Computed values

adsorbed MoO2Cl on Mo(110) was studied in detailed balance with unit sticking on RPBE//rev-vdW-DF2 (remark: the same calculation in rev-vdW-DF2 missed its lab check on binding energies; some starts fell apart, so it may be short-lived), where its log10 k_des (s⁻¹) at 200 °C equals -20.7, its log10 k_des (s⁻¹) at 300 °C equals -13.8 and its log10 k_des (s⁻¹) at 400 °C equals -9.0.